Within PET-OMAD-S (machine-learned potential), ZrTi₂NbSi₈ (space group Pm, monoclinic) (ε_[100] = -1%, uniaxial) is found to have a V/N of 14.6 Å^3/atom.

ordered Si₀.₅Ge₀.₃₇₅Sn₀.₁₂₅ (space group Cm, monoclinic) (ε_[010] = +2.4%, uniaxial) was studied in PBE, where its E(ε) − E(0) equals 4.999 meV per atom and its uniaxial normal stress (compression negative) equals 2.832 GPa.

EuRu₆Ga₃Ge (space group P-6m2, hexagonal) was studied in PBE+U, where its V/N equals 16.3 Å^3/atom.

CdCrO2 (space group P21/m) was studied in PBE, where its V/N equals 15.1 Å^3/atom.